Simulation summary

PBE+U run on trigonal ordered Hg0.25Zn0.75S0.875Se0.125 (space group P3m1, #156) finished: calculated band gap Eg = 0.85 eV
DFT (LDA) run on hexagonal GST-225, [0001]–[1-100] shear strain: +1.2% finished: calculated smallest valence-to-conduction band gap at the same k-point = 0.259 eV; vs experiment: unstrained Ge2Sb2Te5 (hexagonal, P-3m1): optical gap = 0.5 eV
DFT-PBE run on Ge2Sb2S5, two-dimensional crystal, same cell size and shape as Ge2Al2S5 finished: mean nearest-neighbour (NN) spacing = 2.634 angstrom, separation of the outermost nuclei along the surface normal = 13.58 angstrom, ⟨dNN⟩ (Sb site, 6-fold coordination) = 2.746 angstrom
DFT-PBE run on In2SeS (space group Pmn21) finished: ΔHf = -0.49 eV/atom
DFT (LDA) run on TiSnSSe3, two-dimensional crystal, uniaxially strained by +2% along a shortest lattice vector finished: work function φ = 5.65 eV
DFT-PBEsol run on PtCu4 (space group Immm), +0.8% biaxial strain in the (001) plane finished: average volume per atom = 12.3 Å³/atom
LDA (VWN) run on monoclinic MnPtNi2 (space group P2/m, #10) finished: magnetization M = 1.25 μB/atom
DFT-PBE run on tetragonal yttrium nickel borocarbide (YNi2B2C) (space group I4/mmm, #139), uniaxially strained by -1% along [001] finished: average volume per atom = 10.9 Å³/atom